DFT results

crystal  symmetry  case  method  remark  result
(0 1 0)-oriented Ta2NbCN2 surface  Amm2, orthorhombic  18.5 Å slab  DFT-PBE  -  density of states within about 0.2 eV of the Fermi energy 0.368 states/eV per atom
(10-10)-oriented hexagonal MnSb surface  -  14.2 Å slab  DFT-PBEsol  -  density of states within about 0.2 eV of the Fermi energy 0.583 states/eV per atom; spin polarisation near the Fermi level 7.03 %; highest spin magnetic moment among all atomic sites 3.369 μ_B
Heusler MnAu2Al  -  -  PW91  -  density of states within about 0.2 eV of the Fermi energy 0.398 states/eV per atom; average band velocity magnitude at EF 8.172 10⁵ m/s; spin polarisation near the Fermi level -30.82 %; highest spin magnetic moment among all atomic sites 4.023 μ_B
MgCuZnO3  P3m1, trigonal  -  DFT-PBEsol  -  density of states within about 0.2 eV of the Fermi energy 0.528 states/eV per atom; spin polarisation near the Fermi level -35.27 %; highest spin magnetic moment among all atomic sites 0.247 μ_B
(1 0 0)-oriented HfSiO surface  P4/nmm, tetragonal  6.5 Å slab  DFT-PBE  doubtful  density of states within about 0.2 eV of the Fermi energy 0.173 states/eV per atom
WRh3  P63/mmc  (0001) surface, 8.7 Å film  DFT (LDA)  -  density of states within about 0.2 eV of the Fermi energy 1.102 states/eV per atom
Zr3Al  P63/mmc, hexagonal  -  optB86b-vdW  -  density of states within about 0.2 eV of the Fermi energy 0.843 states/eV per atom
(1 0 0)-oriented Zr4AgCu surface  C2/m, monoclinic  11.4 Å slab  DFT (LDA)  -  density of states within about 0.2 eV of the Fermi energy 1.431 states/eV per atom
B2 AlRu  Pm-3m  (110) surface, 6.3 Å film  DFT (LDA)  -  density of states within about 0.2 eV of the Fermi energy 0.958 states/eV per atom
RuIr  -  (0001) film, about 9 Å thick ({0001} on the underlying hexagonal axes), with Ag for the outermost Ir  DFT (LDA)  doubtful: the average over energy may be far from the value at the Fermi level itself, and can even change the other way  density of states within about 0.2 eV of the Fermi energy 0.882 states/eV per atom
rock-salt HfN  Fm-3m  (110) surface, 9.6 Å film  DFT-PBEsol  doubtful  density of states within about 0.2 eV of the Fermi energy 0.383 states/eV per atom
ScS  -  (110)-oriented slab, ≈11 Å thick, Sc → Lu substitution at the outermost Sc sites  DFT-PBEsol  -  density of states within about 0.2 eV of the Fermi energy 0.523 states/eV per atom
(11-20)-oriented CoZnAsBr surface  R3m, rhombohedral  5.3 Å slab  DFT (LDA)  -  density of states within about 0.2 eV of the Fermi energy 0.846 states/eV per atom
(1 1 0)-oriented TiNbSi4 surface  F222, orthorhombic  4.1 Å slab  DFT-PBEsol  -  density of states within about 0.2 eV of the Fermi energy 0.641 states/eV per atom
(11-20)-oriented IrCo2 surface  P-3m1, trigonal  5.3 Å slab  DFT-PBE  -  density of states within about 0.2 eV of the Fermi energy 1.374 states/eV per atom; spin polarisation near the Fermi level -29.33 %; highest spin magnetic moment among all atomic sites 1.907 μ_B
AgCdSb  F-43m  (110) surface, 9.3 Å film  DFT-PBE  -  density of states within about 0.2 eV of the Fermi energy 0.291 states/eV per atom
(1 1 0)-oriented TiHfCN surface  P4/mmm, tetragonal  8.9 Å slab  WC  -  density of states within about 0.2 eV of the Fermi energy 0.243 states/eV per atom
(1 0 0)-oriented LaCo2B2 surface  I4/mmm, tetragonal  3.6 Å slab  DFT-PBE  -  density of states within about 0.2 eV of the Fermi energy 0.519 states/eV per atom
(0 1 0)-oriented Nb2WVO8 surface  Cmm2, orthorhombic  6.8 Å slab  revPBE  not the ground state  density of states within about 0.2 eV of the Fermi energy 0.426 states/eV per atom; spin polarisation near the Fermi level -33.14 %; highest spin magnetic moment among all atomic sites 1.799 μ_B
(0 0 1)-oriented rocksalt ZrC surface  -  7.1 Å slab  DFT-PBE  -  density of states within about 0.2 eV of the Fermi energy 0.188 states/eV per atom
vulcanite (CuTe)  Pmmn  -  DFT (LDA)  -  density of states within about 0.2 eV of the Fermi energy 0.366 states/eV per atom; average band velocity magnitude at EF 6.807 10⁵ m/s
(1 0 0)-oriented Fe2CoNi surface  Imm2, orthorhombic  3.7 Å slab  DFT-PBE  -  density of states within about 0.2 eV of the Fermi energy 1.104 states/eV per atom; spin polarisation near the Fermi level -68.73 %; highest spin magnetic moment among all atomic sites 2.953 μ_B
(10-11)-oriented SnP3 surface  R-3m, rhombohedral  10.9 Å slab  DFT-r2SCAN  -  density of states within about 0.2 eV of the Fermi energy 0.199 states/eV per atom
B2 CoAl  Pm-3m  (110) surface, 12.0 Å film  vdW-DF-cx  -  density of states within about 0.2 eV of the Fermi energy 0.509 states/eV per atom